Computed values

Within r²SCAN, a neutral O-site vacancy in NaLiBe$_3$O$_4$ [I4$_1$/a, No. 88] is found to have a change of the net moment by a vacancy of 0.00 μB.

Within HSEsol, Al$_{31}$Bi$_2$Sb$_{15}$As$_{16}$ [P1, No. 1] is found to have a formation energy of -0.37 eV per atom.

MgGaS2Cl [R3m] was studied in HSE, where its calculated least direct gap equals 2.94 eV.

Within r²SCAN, Pt$_3$Pb$_2$ [Pnma, No. 62] is found to have a formation energy of -0.14 eV per atom.

Within r²SCAN, the (211) CaTh$_2$Ge$_2$ surface [P4/mbm, No. 127] is found to have a surface energy of 1.18 J/m².

ZrV$_{17}$B$_{36}$ [P6/mmm, No. 191] was studied in GGA-PBEsol, where its volume equals 7.8 Å³ per atom.

TiBaN2 [Pbca] was studied in HSE, where its calculated band gap equals 2.58 eV.

InCrNbO7 [P-3] (scheme: MBD-FI, parts: layers) was studied in HSE06+MBD-FI (on r2SCAN+rVV10's structures, with its gain from restacking), where its exfoliation energy in HSE06+MBD-FI equals 16.2 meV/Å².

HfV$_{26}$N$_{27}$ [P-6m2, No. 187] was studied in r²SCAN, where its net magnetic moment equals 0.00 μB per atom.

Within GGA-PBEsol, the (001) ScW$_3$B$_4$ surface [Amm2, No. 38] is found to have a surface energy of 3.37 J/m².

Within r²SCAN, FeIr$_4$B$_2$ [P-3m1, No. 164] is found to have a largest atomic moment of 3.27 μB, a magnetisation of 0.00 T, a size of the spin polarisation at Fermi level of 0.00 % and a lead of parallel spins over the best other order of -18 meV per magnetic atom.

CuF16RbSc2Zr2 [P-1] was studied in HSE, where its net magnetic moment equals 0.00 μB per atom.

SiC [Pmc21] was studied in HSE, where its calculated least direct gap equals 3.09 eV. Measurements on SiC (3C, F-43m) find a smallest direct gap of 6.0 eV (298 K).

Within HSE, LiCdGaS$_3$ [Cc, No. 9] is found to have a calculated band gap of 3.50 eV.

the (01-18) TiTa$_2$C$_2$ surface [R-3m, No. 166] was studied in r²SCAN, where its work function equals 3.71 eV.

Within r2SCAN+U+rVV10, TiRuO3 [R-3] is found to have a calculated least direct gap of 0.86 eV.

the (100) luzonite-type Ga$_{0.75}$Al$_{0.25}$As surface was studied in r²SCAN, where its surface energy equals 0.96 J/m².

Na$_7$Fe$_9$O$_{18}$ [P-1, No. 2] was studied in r2SCAN+U+rVV10, where its shear modulus equals 56 GPa and its Young's modulus equals 141 GPa.

Mg$_2$Ti$_6$C$_7$ [Fm-3m, No. 225] was studied in r²SCAN, where its bulk modulus equals 194 GPa.

Within r²SCAN, the (121) orthorhombic Fe$_3$B surface is found to have a surface energy of 2.73 J/m².

Within r²SCAN, CeN$_2$ [C2/c, No. 15] is found to have a density of 6.93 g/cm³, an energy above competing phases of 31 meV/atom and a cohesive energy of 5.72 eV/atom.

Within HSE, Mg$_6$Zn$_{14}$MoTe$_3$O$_{32}$ [C2, No. 5] is found to have a volume of 11.1 Å³ per atom.

the (011) MnP-type IrSi surface [Pnma, No. 62] was studied in r2SCAN+rVV10, where its surface energy equals 1.98 J/m².

Within r²SCAN, the (111) LiMgMnIn$_{14}$As$_{16}$ surface [Fmm2, No. 42] (remark: on the MgIn3As4 side of (111), O next to In, H to As) is found to have a barrier to splitting adsorbed H2O in r2SCAN of 0.96 eV, a transition-state energy for splitting H2O in r2SCAN of -0.14 eV and an energy of H2O's fragments side by side in r2SCAN of -0.26 eV.

Within r²SCAN, CsPt$_2$CuSi [I-4m2, No. 119] is found to have a calculated band gap of 0.00 eV.

Within r²SCAN, IrInP$_6$ [Pn-3, No. 201] is found to have a formation energy of -0.29 eV per atom.

NaNdS$_2$ [R-3m, No. 166] was studied in r²SCAN, where its formation energy equals -2.08 eV per atom.

Within r²SCAN, ordered Mg$_{0.5}$Zn$_{0.5}$O [P4/nmm, No. 129] is found to have a density of 5.29 g/cm³ and an energy above competing phases of 49 meV/atom.

Within r²SCAN, X2 phase Y$_2$SiO$_5$ is found to have an elongation of the equilibrium shape of 1.12, a flatness of the equilibrium shape of 1.15, a share of the equilibrium shape on its main form of face of 19 %, a mean surface energy of the equilibrium shape of 1.24 J/m², a formation energy of a 5 nm particle of -3.520 eV per atom and a sphericity of the equilibrium shape of 0.92.

Within the study of adsorption in HSE06+D4 (starting from r2SCAN+rVV10's structures), the (010) surface of Nb6I13F [Cc] is found to have an adsorption energy of CO by HSE06+D4 of -0.89 eV.

PdAlF$_7$ [P2$_1$/c, No. 14] was studied in r2SCAN+rVV10, where its shear modulus equals 31 GPa and its Young's modulus equals 74 GPa.

Within r²SCAN, Ag$_4$TiNb$_3$O$_{12}$ [R3c, No. 161] is found to have a calculated band gap of 0.00 eV.